1. InGaZnO4 in a low-density amorphous state at 5.24 g/cm³, In atom (bonded to 5 O at 2.10 to 2.14 Å), sample 7, generated by quenching, no defect introduced: LAK on r²SCAN geometries (remark: such values missed their lab check, which had only other elements; a learned potential made the glass) quadrupole coupling C_Q of ¹¹⁵In 174 MHz